First-principles data

PBEsol (partly with r²SCAN force constants) + T-matrix and Boltzmann transport run on rhombohedral indium gallium zinc oxide (R3m, rhombohedral), substitutional Fe on the Zn site, ordered structure, charge state +1, 5 unpaired electrons, free-carrier scattering neglected, defect concentration 1 × 10²⁰ cm⁻³ (remark: the same calculation in r2SCAN missed its lab check on dopants that give free carriers; the defect's scattering is probably a little low; leaves out scattering by the defect's spin or reorientation; the real, disordered material conducts heat much less well) finished: mean phonon-defect scattering rate (0.5 THz) = 0.0034 ns⁻¹, mean phonon-defect scattering rate (1 THz) = 0.050 ns⁻¹, mean phonon-defect scattering rate (1.5 THz) = 0.31 ns⁻¹, mean phonon-defect scattering rate (2 THz) = 1.7 ns⁻¹, mean phonon-defect scattering rate (3 THz) = 13 ns⁻¹, mean phonon-defect scattering rate (4 THz) = 18 ns⁻¹
r²SCAN+rVV10 run on bare C54-TiSi2(001), reaction EtOH → C2H5O* + H* (by C-H scission, with further changes of bonds; EtOH = ethanol), 1.57 nm² cell (remark: this method missed its lab check on barriers; the slab has a lower form) finished: activation barrier (from the adsorbed state) = 1.33 eV, transition-state energy (relative to the separated reactants) = 0.09 eV
HSE run on interstitial O in amorphous In-Ga-Zn oxide (In:Ga:Zn = 2:1:1), at a site where it rests at charge 0 as a peroxide ion, with O bonded to Ga at 2.09 Å, In at 2.29 Å, and O bonded to In at 2.18 Å, In at 2.19 Å (remark: a learned potential made the glass; not checked against measurements, and a related check on crystals missed; the RPA puts such levels lower in energy; one site in one model) finished: transition level below conduction band (0/-2) = 0.79 eV
HSE06 band edges on the r²SCAN+rVV10 line-up run on ferroelectric o-phase (Pca21) Hf0.5Zr0.5O2 (001) layer between two grounded Ti-terminated TiN (111) contacts, abrupt-interface monodomain model, ordered alloy 8 cation planes thick, TiN (rock salt) epitaxially strained to the film, P vs. cubic fluorite, added N coverage of 1/2 per outermost cation at the upper interface, P toward the lower interface (remark: this method missed its lab check; the film became distorted at an interface) finished: electron barrier (interface that the polarization points away from) = 1.54 eV, electron barrier (interface that the polarization points toward) = 0.91 eV, hole barrier (interface that the polarization points away from) = 4.19 eV, hole barrier (interface that the polarization points toward) = 4.83 eV
r²SCAN+rVV10 run on polar Pca2₁ HfO2 with cation-site fractions of 6.25% La and 6.25% Ta, (001)-oriented film, ε = -2% (biaxial), one Hf28La2Ta2O64 special quasirandom structure, monodomain, x1 along the long cell axis, x3 along P referenced to fluorite (remark: not checked against measurements) finished: elastic constant C11 = 447 GPa, elastic constant C22 = 415 GPa, elastic constant C33 = 415 GPa, elastic constant C23 = 158 GPa, elastic constant C13 = 146 GPa, elastic constant C12 = 199 GPa
transition-state theory on r²SCAN+rVV10 run on amorphous SiO2 surface with an OH density of 4.1 nm⁻², reaction O-[C6H12BO2]* + MoO2Cl2 → O-MoOCl2(O[C6H12BO2])* at a full inhibitor layer of pinacolborane (bound by HBpin + H* → BC6H12O2* + H2; 2.8 per nm²), 1.45 nm² supercell, gas pressure 10 Pa (remark: not checked against measurements; an unconfirmed saddle; one patch of a glass that a learned potential made; the product can fall back, so it assumes a further step that takes 1 s; the reference layer relaxed to a lower form; the slab has a lower form; with estimated vibrations) finished: log10 of the net rate per site in s⁻¹, ignoring competing reactions (250 °C) = -12.2, log10 of the net rate per site in s⁻¹, ignoring competing reactions (400 °C) = -12.5, log10 of the net rate per site in s⁻¹, ignoring competing reactions (550 °C) = -12.6
HSE06//r²SCAN+rVV10 run on O-adsorbed Ge(100) (θ = 6.3 O/nm², clean starting surface: p(2×2), buckled dimers), reaction 1/2 O2(g) → O(surface), 1.28 nm² surface cell (remark: r2SCAN+rVV10 missed its lab check on metals; a rebuilt layer, which a real surface needn't reach) finished: mean reaction energy (from zero up to this coverage) = -2.60 eV, mean reaction energy (from 3.1 per nm² up to this coverage) = -2.75 eV
r²SCAN ΔSCF on r²SCAN+rVV10 geometries run on bare m-HfO2(-111) surface, surface Hf atom (bonded to 6 O, and to N of the adsorbate; 0.8 Å below the adsorbate-free surface's top heavy atom; one of 2 alike) beside intact adsorbed Hf(NEtMe)4, θ = 0.76 nm⁻² (remark: its lab check passed, but had no case like this; less sure for a transition metal in a compound) finished: core-level Hf 4f7/2 binding-energy shift (relative to the substrate's own line) = -0.24 eV, initial-state part of the Hf 4f7/2 shift (relative to the substrate's own line) = -0.21 eV, final-state (screening) part of the Hf 4f7/2 shift (relative to the substrate's own line) = -0.03 eV
r²SCAN+rVV10 run on otherwise clean Si(001)-(2×1) with one Ge substituent in the nearest equivalent top site unbonded to the site, reaction SiH2Cl* → SiHCl* + H* (decomposition of an adsorbed fragment; the group's H moves to a surface Si atom that is three or more bonds from its site, and its Si atom bonds to a surface Ge atom that is two bonds from its site) at the two atoms of one dimer (Si-SiH2Cl and Si-Cl), 2.36 nm² surface cell (remark: a bare dimer is flat rather than buckled in some state) finished: length of the new H-Si bond in the product = 1.49 Å, length of the new Si-Ge bond in the product = 2.45 Å
PBE0-D3(BJ) run on gas-phase reaction cyclo[C(CH2CH3)(SiCl3)CHCHCHCH] → cyclo[C(CHCH3)CHCHCHCH] + SiHCl3 (remark: not checked against measurements) finished: reaction enthalpy at 298 K = 125.1 kJ/mol, reaction entropy at 298 K and 1 bar = 182 J/(mol K)
rev-vdW-DF2 on r²SCAN+rVV10 geometries run on amorphous Si4O5N2, one Kr atom, at one cell's lowest site, centred 2.86 Å from the nearest atom of the undisturbed glass, closest contact Kr to O 2.96 Å (remark: not checked against measurements; a learned potential made the glass) finished: solution energy (from the free gas, negative if bound) = 0.12 eV
r²SCAN run on amorphous In-Ga-Zn oxide (In:Ga:Zn = 1:2:1), O atom (bonded to 1 In, 1 Ga and 1 Zn; 3.16 Å from the defect) at interstitial H (charge -1; as a hydroxyl; nearest metals Ga at 2.5 Å, Ga at 2.6 Å, Zn at 2.6 Å, In at 2.8 Å and Ga at 2.8 Å) (remark: such values missed their lab check; a learned potential made the glass; it may ionize in a larger cell; metals trap two of the electrons, and in HSE06 such forms are almost never as stable as charge +1; the sign means little, as η is near 1) finished: quadrupole coupling C_Q of ¹⁷O = 4.19 MHz, field-gradient asymmetry η = 0.98
ωB97M-V/C-PCM//B3LYP-D4 run on NH2OH-induced Si-O bond rupture in the Si(OSiH3)3-OH cluster model of SiO2 in aqueous media with the reagent's O as the donor atom, plus 3 explicit H2O, etchant conc. 1 M, proceeding associatively (remark: this method missed its lab check; the change with temperature is unreliable) finished: log10 of the Eyring rate per bond in s⁻¹ (80 °C, 1 mol/L of etchant) = -1.0
HSE run on 3C-silicon carbide (F-43m, cubic), substitutional F on the C site, 3C polytype, charge +2, spin 1/2, about C3v symmetry, nucleus: Si with 3 C at 1.81 to 1.82 Å, with the most spin, mean of 3 alike (remark: probably depends on the cell's size; the isotropic part lacks core polarization) finished: principal ²⁹Si hyperfine value (smallest in size) = -12.2 MHz, principal ²⁹Si hyperfine value (middle in size) = -12.3 MHz, principal ²⁹Si hyperfine value (largest in size) = -53.8 MHz
rev-vdW-DF2 run on AlCl3 adsorbed on the Cu(111) surface finished: zero-point energy change on adsorption = 0 eV, net Bader charge on the adsorbate = -0.07 e, work function change on adsorption (one adsorbate per 0.9 nm²) = 0.55 eV, highest harmonic wavenumber of the adsorbate = 497 cm-1
GGA-PBEsol run on tetragonal (P42/nmc) Hf0.5Zr0.5O2 with Ba on 3.12% of the cation sites and compensating vacancies on 1.56% of the O sites, clamped to the polar phase's (111) plane at -3% biaxial strain, in its own lowest orientation, one quasi-random Zr16Hf15BaO63 cell (remark: not checked against measurements; the tetragonal cell is distorted, and is tetragonal only on average) finished: theoretical band gap (counting any defect levels) = 3.91 eV
LAK with a full core hole on r²SCAN geometries run on amorphous In2O3, O atom (neighbours In at 2.08 Å (which has 5 O), In at 2.14 Å (6 O), In at 2.18 Å (6 O), In at 2.41 Å (6 O)), defect-free quenched configuration #1, spectral broadening 1 eV, measured ZnO peak used as the energy calibration standard (remark: not checked against measurements; a learned potential made the glass) finished: peak cross-section of the O K-edge absorption (1st of 2 peaks) = 1.28 Mb, peak cross-section of the O K-edge absorption (2nd of 2 peaks) = 0.70 Mb
optB88-vdW//r²SCAN+rVV10 run on bare Ru(0001) surface, reaction Hf(OtBu)4 → C16H35HfO4* + H* (by C-H scission; Hf(OtBu)4 = tetrakis(tert-butoxo)hafnium) at a full inhibitor layer of trimethoxy(propyl)silane (bound by Si(nPr)(OMe)3 → SiC6H15O3* + ½ H2; 1.9 per nm²), 1.57 nm² supercell (remark: not checked against measurements; an unconfirmed saddle; the inhibitors move aside, over an unknown barrier) finished: transition-state energy (relative to the separated reactants) = 0.28 eV, activation barrier (from the adsorbed state) = 1.61 eV, shift of the transition-state energy by the inhibitor (inhibited less uninhibited surface, each at its best site) = 2.00 eV
HSE06 ΔSCF on r²SCAN+rVV10 geometries run on gaseous tetrakis(dimethylamido)hafnium (Hf(NMe2)4), C atom (bonded to 3 H and N; one of 8 alike), single molecule in vacuum (remark: its lab check passed, but lacked some of these elements) finished: core-level C 1s binding energy (from the vacuum level, calibrated to one measured line) = 290.88 eV, core-level C 1s binding-energy shift (relative to C bonded to 4 H in gaseous CH4) = 0.04 eV
scalar-relativistic r²SCAN run on pair of neutral N and Tc atoms in vacuum, energetically lowest electronic state obtained finished: highest occupied orbital energy (1 Å apart) = -3.64 eV, highest occupied orbital energy (1.1 Å apart) = -3.91 eV, highest occupied orbital energy (1.2 Å apart) = -4.20 eV, highest occupied orbital energy (1.3 Å apart) = -4.46 eV, highest occupied orbital energy (1.4 Å apart) = -4.54 eV
HSE06 on r²SCAN geometries run on an extra Mo atom in fluorosilicate glass (SiOF) with 7% F, charge 0, mean over cells (remark: not checked against measurements; the glass is a bond-switching model; a saddle is unconfirmed) finished: barrier to migrate 10 Å from its lowest site = 2.41 eV
r²SCAN+rVV10 run on unsupported (110) nanosheet comprising 8 cationic layers of m-Hf0.5Zr0.5O2 (P21/c), ordering: alternating Hf/Zr planes, cell: 2×1, adsorbates: none (remark: not checked against measurements) finished: mean bond length of O bound to 2 cations (at the face with the lower vacuum level) = 1.99 Å, mean Bader charge of O bound to 2 cations (at the face with the lower vacuum level) = -1.24 e, mean bond length of O bound to 3 cations (at the face with the lower vacuum level) = 2.11 Å, mean Bader charge of O bound to 3 cations (at the face with the lower vacuum level) = -1.31 e
HISS run on missing O atom near the interface of SiO2 with 4H-SiC(11-20), 1.7 Å from interface 2 in a-SiO2, coordinated by 2 Si (remark: one site in one model; one charge is only metastable; the carrier is trapped on other atoms nearby; the defect moves or rebonds away from this site; the same calculation in HSE06 missed its lab check) finished: transition level above valence band of 4H-SiC (-1/-2) = 4.25 eV
harmonic transition-state theory on r²SCAN+rVV10//rev-vdW-DF2 run on acac detachment on Al/Sc-terminated Al3Sc(111) (Al(N(CH3)2)(acac) → Al(N(CH3)2) + acac, all species adsorbed), acac: acetylacetonate (remark: the same calculation in rev-vdW-DF2 missed its lab check on barriers; DFT didn't follow the whole path) finished: log10 of the forward rate constant in s⁻¹ (200 °C) = 2.1, log10 of the forward rate constant in s⁻¹ (300 °C) = 4.1, log10 of the forward rate constant in s⁻¹ (400 °C) = 5.4, log10 of the backward rate constant in s⁻¹ (300 °C, per site at unit coverages) = 5.9